[PET-OMat-S (machine-learned potential)] Al2C2HfTi3 (space group P3m1): lowest zone-center optical phonon frequency (negative if imaginary) = 74.84 1/cm
[evGW0@r²SCAN] MgCdTe2 (space group P-4m2): calculated energy band gap = 2.80 eV
[DFT (PBEsol)] LaNbO8Si2 (space group I-4): m_h* (harmonic average over directions) = 1.177 m₀, Voigt–Reuss–Hill shear modulus = 59.15 GPa, polycrystalline Young's modulus (Hill) = 161.7 GPa, second-order elastic constant C11 = 344.0 GPa, second-order elastic constant C12 = 184.8 GPa
[r²SCAN+D3(BJ)] Sc2SiGeTe6 (space group R3): calculated energy band gap = 0.80 eV
[r²SCAN+SOC] BNZr3 (space group R-3): density of states within about 0.2 eV of the Fermi energy = 0.667 states/eV per atom
[DFT (PBEsol)] AgF5Fr (space group C2/m), -1% biaxial strain parallel to (010): density of states within about 0.2 eV of the Fermi energy = 0.074 states/eV per atom, E_strained − E_unstrained = 0.417 meV atom⁻¹, mean in-plane stress σ_∥ (positive = tensile) = -0.371 GPa
[HISS] Cd3MgSSeTe2 (space group Pm): volume = 30.1 Å3/atom
[PET-OMat-S (machine-learned potential)] GaN4Sc3 (space group Pmmm), +2.4% biaxial strain parallel to (010): E_strained − E_unstrained = 14.19 meV atom⁻¹, mean in-plane stress σ_∥ (positive = tensile) = 8.059 GPa
[DFT (r2SCAN)] rock-salt HfN, -0.8% axial strain in the [111] direction: bulk resistivity at room temperature = 15.3 uOhm cm [measured: unstrained HfN (fcc, Fm-3m): resistivity = 33 μΩ cm]
[GFN1-xTB (tight binding)] 1T-TiS2 (space group P-3m1), +2.25% shear strain between [11-20] and [1-100]: density of states within about 0.2 eV of the Fermi energy = 1.662 states/eV per atom, Fermi velocity averaged over the Fermi surface = 0.492 10⁵ m/s, E_strained − E_unstrained = 1.248 meV atom⁻¹, shear stress = 1.021 GPa
[DSH] C2H6Zn (space group P21/c), at 2 GPa: calculated energy band gap = 6.78 eV
[DFT-LDA] HfLuNZr2 (space group P4/mmm): density of states within about 0.2 eV of the Fermi energy = 0.953 states/eV per atom